Computed values

Crystal  Theory  Remark  Result
ZrGe (010) on TiSi (110)  r2SCAN+rVV10  -  work per unit area to separate the interface into two free surfaces 2.32 J m-2; shortest interfacial contact distance 2.41 Å; contact potential across the interface -0.55 eV
LaTaO4 (100) on a RbNdO2 (10-14) substrate  r2SCAN+rVV10 with HSE06 band edges  4f levels left out  valence band offset (film relative to the substrate) -1.08 eV; conduction band offset (film relative to the substrate) -0.87 eV